First-principles data

We ran r²SCAN on trigonal O2Pu2Se in P-3m1, No. 164 and found that its magnetic moment on the plutonium atom is 4.35 Bohr magnetons, its magnetic moment on the oxygen atom is -0.04 Bohr magnetons and its magnetic moment on the selenium atom is -0.05 Bohr magnetons.
When rhombohedral AlGa2Ni4Sc in R-3m, No. 166 is calculated with r²SCAN, the real part of the dielectric constant at a wavelength of 633 nm is -0.42 and the optical dielectric constant (imaginary part, 633 nm) is 15.
We ran r²SCAN on monoclinic La4Ni2Pd in Cc, No. 9 and found that its La 5d PDOS per atom integrated over occupied states is 2.3, its occupied La 5d band center relative to the Fermi level is -1.80 eV, its La 4f PDOS per atom integrated over occupied states is 0.2, its occupied La 4f band center relative to the Fermi level is -1.63 eV, its Ni 3d PDOS per atom integrated over occupied states is 8.8 and its occupied Ni 3d band center relative to the Fermi level is -2.01 eV.
When hexagonal C2GePTi4 in P-6m2, No. 187 is calculated with r²SCAN, the shortest Ti–C bond length is 2.13 angstrom, the shortest Ti–P bond length is 2.49 angstrom and the shortest Ti–Ge bond length is 2.74 angstrom.